DFT results

baddeleyite-type HfO2, missing oxygen atom adjacent to a sulfur substitutional on oxygen, charge -2, on the O site with 3 Hf at 2.04 to 2.14 Å, atom: S with 4 Hf at 2.39 to 2.50 Å and 6 O at 2.54 to 3.04 Å, part of the defect by HSE06 ΔSCF on r2SCAN geometries (remark: such values missed their lab check, which had only other elements) => S 2p core-level shift with respect to S_O in the 0 charge state -0.38 eV
4H-CSi, sulfur substitutional on carbon adjacent to a boron substitutional on carbon, 4H polytype, charge +1, on the C site with 4 Si at 1.89 Å and the C site with 4 Si at 1.88 to 1.90 Å, atom: S with 4 Si at 2.17 to 2.20 Å, part of the defect by r2SCAN ΔSCF (remark: such values missed their lab check, which had only other elements) => S 2p core-level shift with respect to S_C in the +2 charge state -0.53 eV, initial-state term of ΔE_B(S 2p) (reference: S on the C site, defect charge +2) -0.51 eV, core-hole screening contribution to the S 2p binding-energy shift with respect to substitutional S_C with charge +2 -0.02 eV
β-Ga2O3 (space group C2/m), Li on Ga's site next to S on O's site, charge +2, on the Ga site with 6 O at 1.94 to 2.07 Å and the O site with 4 Ga at 1.87 to 2.07 Å, atom: S with 2 O at 1.60 Å, 1 Li at 2.30 Å and 1 Ga at 2.41 Å, part of the defect by HSE06 ΔSCF on r2SCAN geometries (remark: such values missed their lab check, which had only other elements) => S 2p core-level shift with respect to S_O in the 0 charge state 5.31 eV